Calculated properties

* TiCo3 (space group I4/mmm): DFT (PBEsol) N(E) within ~0.4 eV of E$_F$ 1.298 states/eV per atom, spin polarization near the Fermi level -43.63 %, largest on-site spin moment 1.173 μ_B
* Pt$_4$TiZrHf$_2$S$_{16}$ (space group C2/m, #12): rev-vdW-DF2 cell volume per atom 20 A^3/atom
* CuNi$_2$Co$_2$ (space group P$\bar{3}$m1, #164): PET-OMat-S (machine-learned potential) Voigt–Reuss–Hill shear modulus 86.10 GPa, Young's modulus (Voigt–Reuss–Hill average) 221.6 GPa, single-crystal elastic constant C11 307.1 GPa, single-crystal elastic constant C12 118.9 GPa, single-crystal elastic constant C13 92.74 GPa, single-crystal elastic constant C33 335.2 GPa
* Ti$_2$CSb (space group R$\bar{3}$m, #166), (11$\bar{2}$0) surface plane, 4.8 Å slab: HISS (remark: doubtful: it includes the strain energy of another functional's geometry) surface energy γ 1.9 J/m²
* powellite (calcium molybdate), Hf on the Ca site (Hf$_\text{Ca}$), substitution level 1/4: r²SCAN+rVV10 (remark: doubtful: the result may have an error that comes from the set-up or the analysis) largest on-site spin moment 0.483 μ_B
* MoTa$_2$HfC$_3$ (space group R3m, #160), Nb on the Ta site (Nb$_\text{Ta}$) (site 1 of 2), substitution level 1/8: r²SCAN+SOC (remark: doubtful: it includes the strain energy of another functional's geometry) substitution energy 0.2 eV
* W$_2$VCN$_2$ (space group P$\bar{6}$m2, #187), neutral N on the C site (N$_\text{C}$), 24-atom simulation cell: r2SCAN meta-GGA N(E) within ~0.4 eV of E$_F$ 0.399 states/eV per atom
* TaB2 (space group P-3m1), Rh substituting for Ta, 1 in 18: HSE06 hybrid DFT N(E) within ~0.4 eV of E$_F$ 0.225 states/eV per atom
* IrRuLaAs$_2$ (space group I$\bar{4}$m2, #119): DFT (PBEsol) cell volume per atom 19 A^3/atom
* SnGe$_{11}$ (space group R3, #146), In on the Sn site (In$_\text{Sn}$), substitution level 1/4: PET-MAD-S 1.6 (machine-learned potential) substitution energy 0.0 eV
* anhydrous phase B-type Mg$_{14}$Ge$_5$O$_{24}$: N12-SX calculated largest spacing between adjacent energy levels near the Fermi level 5.826 eV, calculated E$_{LUMO}$ − E$_{HOMO}$ 5.826 eV
* copper, Cr on a lattice site (Cr$_\text{Cu}$), substitution level 1/27: r2SCAN meta-GGA lattice parameter along the a axis 3.591 angstrom, mean dopant-site bond length (CN = 12) 2.561 angstrom, ΔV/V (per-atom volumes) 1.344 %
* Ru$_6$WTi$_3$Ta$_2$ (space group Immm, #71): r2SCAN meta-GGA N(E) within ~0.4 eV of E$_F$ 0.640 states/eV per atom, mixing energy relative to Ta$_5$WRu$_6$ and Ti$_5$WRu$_6$ in the Immm structure 40.67 meV per atom
* ordered In$_{0.75}$Al$_{0.25}$N (space group Pmm2, #25), neutral Li in an interstitial position (Li$_\text{i}$), 32-atom simulation cell: WC calculated largest spacing between adjacent energy levels near the Fermi level 0.343 eV, calculated E$_{LUMO}$ − E$_{HOMO}$ 0.000 eV
* CsRbAu2 (space group Amm2), (110) surface, 12.1 Å film: HSEsol+SOC calculated direct band gap 0.826 eV
* Sn$_2$ZrSe$_6$ (space group R$\bar{3}$, #148): rVV10 (remark: doubtful: it relaxed to a cell whose proportions differ from the given one's by over 8%) single-crystal elastic constant C33 32.59 GPa, single-crystal elastic constant C44 6.60 GPa, Poisson's ratio ν$_H$ in the Hill approximation 0.332